DFT results

- orthorhombic Pca2_1 HfO2 doped with Sn on 6.25% of the cation sites, with uncompensated vacancies on 1.56% of the O sites, zero stress, one Hf30Sn2O63 special quasirandom structure (SQS): r²SCAN+rVV10 (remark: not checked against measurements) calculated electronic band gap (counting any defect levels) 3.05 eV
- gaseous P(tBu)Cl2, name: (tert-butyl)dichlorophosphine: binary-encounter-Bethe (BEB) theory on Hartree-Fock orbitals with an ωB97M-V threshold (remark: not checked against measurements) rate coefficient for ionization by electron impact (Maxwell–Boltzmann distribution, k_BT_e = 2 eV) 3.8e-16 m³/s, rate coefficient for ionization by electron impact (Maxwell–Boltzmann distribution, k_BT_e = 3 eV) 3.3e-15 m³/s, rate coefficient for ionization by electron impact (Maxwell–Boltzmann distribution, k_BT_e = 5 eV) 2.3e-14 m³/s, rate coefficient for ionization by electron impact (Maxwell–Boltzmann distribution, k_BT_e = 10 eV) 1.3e-13 m³/s
- V-doped polar orthorhombic (Pca2_1) ZrO2 with V on 12.5% of the cation sites and compensating vacancies on 3.12% of the cation sites, mechanically free, single SQS configuration Zr27V4O64, uniform polarization flip, spacer layers turn polar and polar layers turn into spacers: r²SCAN (remark: not checked against measurements) energy barrier for polarization reversal 41.1 meV per formula unit, energy difference between the reversed and initial states at fixed dopant positions 27.6 meV per formula unit, spontaneous polarization Ps (half the switched charge along c) 38.8 μC/cm2
- amorphous HfO2 with 6.7 F per nm², C atom (bonded to H, N and C; one of 2 alike) of intact adsorbed pyridine, coverage 0.84 per nm²: r²SCAN on r²SCAN+rVV10 geometries (remark: one small patch, and a learned potential made the glass; the surface is metastable, as it has a lower form) ground-state Bader charge of C 0.56 e, final-state partial charge on C from Bader analysis, including the charge of the core hole -0.71 e, increase in the adsorbate's Bader electron population with the core hole (an overestimate of the charge transfer) 0.13